Calculated properties

1. rhombohedral Ti-Cu-Ga compound Ti2Cu3Ga (R-3m): PBEsol elastic constant C13 93.19 GPa, elastic constant C33 258.4 GPa, elastic constant C44 75.46 GPa, largest spin moment on one atom 1.035 μB, Poisson's ratio (Hill average) 0.276, longitudinal speed of sound in a polycrystal 5.885 km/s
2. rhombohedral At1 Ba2 Cs1 O6 (R-3): HISS elastic constant C13 19.53 GPa, elastic constant C33 77.79 GPa, elastic constant C44 16.59 GPa, Poisson's ratio (Hill average) 0.322, longitudinal speed of sound in a polycrystal 3.466 km/s, transverse speed of sound in a polycrystal 1.775 km/s
3. tetragonal K1 Li1 Na1 S4 V1 (I-4): PBEsol elastic constant C13 17.64 GPa, elastic constant C33 27.45 GPa, elastic constant C44 8.82 GPa, Poisson's ratio (Hill average) 0.345, longitudinal speed of sound in a polycrystal 4.125 km/s, transverse speed of sound in a polycrystal 2.006 km/s
4. InAl4Sb5 (I-4m2): PBEsol elastic constant C13 39.00 GPa, elastic constant C33 75.51 GPa, elastic constant C44 34.52 GPa, Poisson's ratio (Hill average) 0.276, Vickers hardness (empirical estimate) 4.092 GPa, longitudinal speed of sound in a polycrystal 4.377 km/s